At the DFT (r2SCAN) level, Co2Ru5 (No. 63) (remark: the magnetic order is undecided) shows a largest site-resolved magnetic moment of 2.07 μB, a Js of 0.50 T, an absolute DOS spin polarization at EF of 22 % and an E(lowest non-FM order) − E(FM) of 0.0 meV per magnetic atom.
According to DFT (r2SCAN), ZrSnO4 (Cmmm) has a density of 6.06 g cm⁻³, a formation energy with respect to competing phases of 41 meV/atom and an E_coh of 6.15 eV atom⁻¹.
According to r2SCAN+U, NiCr3O6 (No. 2) has a calculated smallest valence-to-conduction band separation at the same k-point of 0.51 eV.
At the r2SCAN+U+rVV10 level, Ta2MoO7 (No. 1) shows an atomic volume of 11.8 Å3/atom.
According to r2SCAN+rVV10, HfZnP (C2/c) has a magnetization M of 0.00 μ_B/atom.
According to DFT (r2SCAN), Nb2Rh2B3 (No. 62) has a magnetization M of 0.00 μ_B/atom.
According to DFT (r2SCAN), Mn3Pd (P4/mmm) has a formation energy per atom of -0.27 eV atom⁻¹.
According to hybrid DFT (HSE06), K2LiSb3O9 (No. 15) has a calculated smallest valence-to-conduction band separation at the same k-point of 3.37 eV.
According to DFT (r2SCAN), FeCuC (No. 2) has a density of 6.48 g cm⁻³, a formation energy with respect to competing phases of 83 meV/atom, an E_coh of 5.31 eV atom⁻¹ and a Fermi-level density of states of 0.36 per eV per atom.
At the r2SCAN+rVV10 level, CoFeSe3 (Pca21) (remark: the magnetic order is undecided) shows a largest site-resolved magnetic moment of 3.12 μB, a Js of 0.12 T, an absolute DOS spin polarization at EF of 93 % and an E(lowest non-FM order) − E(FM) of -155 meV per magnetic atom.
At the hybrid DFT (HSE06) level, Rb6MgGe8 (No. 42) shows a magnetization M of 0.00 μ_B/atom.
At the r2SCAN+U level, BaCoPtO4 (Pmmn) shows a largest site-resolved magnetic moment of 2.60 μB, a Js of 0.00 T and an E(lowest non-FM order) − E(FM) of -1 meV per magnetic atom.
At the DFT (r2SCAN) level, Ca3ZrO5 (No. 26) shows an atomic volume of 13.5 Å3/atom.
At the DFT (r2SCAN) level, LaY2GaO6 (No. 9) shows a magnetization M of 0.00 μ_B/atom.
According to DFT (r2SCAN), Rh4Zn3Ge (No. 229) has a density of 10.61 g cm⁻³, a formation energy with respect to competing phases of 18 meV/atom, an E_coh of 4.30 eV atom⁻¹ and a Fermi-level density of states of 0.29 per eV per atom.
According to r2SCAN+rVV10, InSnSb (I-4m2) has a rigidity modulus of 17 GPa and a Young's modulus of 46 GPa.
According to r2SCAN0, Li2Ca2NdYF12 (C2) has a formation energy per atom of -4.15 eV atom⁻¹.
At the DFT (r2SCAN) level, ScPt4Al (No. 123) shows a magnetization M of 0.00 μ_B/atom.
At the r2SCAN+rVV10 level, BaMgCo4P4 (No. 123) shows a bulk elastic modulus of 112 GPa.
At the r2SCAN+rVV10 level, GeV3OS4 (No. 55) shows a density of 4.17 g cm⁻³, a formation energy with respect to competing phases of 219 meV/atom, an E_coh of 4.92 eV atom⁻¹ and a Fermi-level density of states of 0.19 per eV per atom.
At the DFT (r2SCAN) level, SrRu2Si (No. 11) shows a formation energy per atom of -0.40 eV atom⁻¹.
At the DFT (r2SCAN) level, Ni2Al2Si (P3m1) shows a rigidity modulus of 104 GPa and a Young's modulus of 256 GPa.
According to r2SCAN+rVV10, GeSiN2S (No. 166) has a density of 4.20 g cm⁻³, a formation energy with respect to competing phases of 307 meV/atom and an E_coh of 4.80 eV atom⁻¹.
According to r2SCAN+rVV10, FeHfNS2 (No. 164) (remark: the magnetic order is undecided) has a largest site-resolved magnetic moment of 3.67 μB, a Js of 0.00 T and an absolute DOS spin polarization at EF of 0.00 %.